DFT results

| Crystal | Space group | Case | Theory | Remark | Result |
|---|---|---|---|---|---|
| the reaction SiH* → H* + Si* on Ru(0001) | - | - | harmonic transition-state theory on optB88-vdW//rev-vdW-DF2 | the same calculation in rev-vdW-DF2 missed its lab check on barriers | log10(kf/s⁻¹) at 200 °C 12.0; log10(kf/s⁻¹) at 300 °C 12.2; log10(kf/s⁻¹) at 400 °C 12.4; log10 of the reverse reaction rate per site in s⁻¹ at unit coverages and 300 °C 10.7 |
| α-aluminum(III) oxide | No. 167 | point defect Ru_Al, μ_tot(q = +1) = 2 μB, μ_tot(q = 0) = 1 μB | r2SCAN | - | generalized coordinate change ΔQ, charge states +1/0 0.89 amu^½ Å; maximum displacement of any atom between the q = +1 and q = 0 geometries 0.08 angstrom |